Calculated properties

Crystal & Symmetry & Method & Bulk modulus [GPa] \\
\hline
K$_{6}$Mo$_{2}$O$_{9}$ & P-3m1 & r²SCAN & 28 \\
layered LiTiO$_{2}$ & - & r²SCAN & 131 \\
Ca$_{6}$CoCr$_{5}$O$_{24}$ & I-4m2 & r2SCAN+U & 79 \\
Ni$_{4}$IrPd$_{3}$ & P4/mmm & r²SCAN & 204 \\